First-principles data

We ran DFT-PBE on MoFeAl in No. 107 (remark: doubtful: it includes the strain energy of another functional's geometry) and found that its E_f is -0.2 eV atom⁻¹. We ran DFT-PBE on ZrVSi (100) in No. 129 (3.7 Å thick) and found that its calculated band gap Eg is 0.0 eV. We ran PW91 on Hf3Nb3C5 in No. 8 and found that its electronic DOS in a window of about ±0.4 eV centered on the Fermi energy is 0.297 states/eV per atom. When a neutral vacant As site (Vac_As) (site 3 of 3) in Al4As3Sb in No. 156 (32-atom cell, μi = μi(pure element)) is calculated with rSCAN (remark: doubtful: it includes the strain energy of another functional's geometry), the ΔEf is 4.2 eV.